First-principles data

| Formula | Symmetry | Functional | Bandgap calculated with the HSE06 hybrid functional [eV] |
|---|---|---|---|
| orthorhombic TlBi₁₁In₂₀Se₄₈ | F222, No. 22 | HSE06 | 1.22 |
| rhombohedral Sc₃InS₆ | R3, No. 146 | HSE06 | 2.40 |